At the PBE level, Pt2Mo-type Ni₂V shows a formation energy of -0.25 eV per atom.

At the optB88-vdW level, a nanosheet of BiFeSbTe₄ (space group No. 160) (1 monolayer) (remark: doubtful: it includes the strain energy of another functional's geometry) shows a formation energy of 0.06 eV per atom.

At the PET-MAD-S 1.6 (machine-learned potential) level, NbMo (space group Cmm2) shows a formation energy of -0.04 eV per atom.

At the PBEsol level, Fe4Ni (space group C2/m) shows a formation energy of 0.04 eV per atom.